Calculated properties

Crystal; Space group; System; Theory; Result
Cu2AlSb; Pmn21; -; DFT (LDA); density of states N(E) averaged over approximately E_F ± 0.2 eV 0.330 states/eV per atom
SrO; P63/mmc; wurtzite-type initial configuration; RPBE; energy relative to the P63/mmc phase -68.95 meV atom⁻¹
La3AlC; Pm-3m; -; DFT (PBEsol); "crystal density 5.599 g/cm3; mean NN distance 2.778 Å; lattice parameter a 5.132 Å; average nearest-neighbor distance at the 12-coordinate Al site 3.629 Å"
Mg6Cd2CN; P4/mmm; -; SevenNet-0 (machine-learned potential); volume 17.5 A^3/atom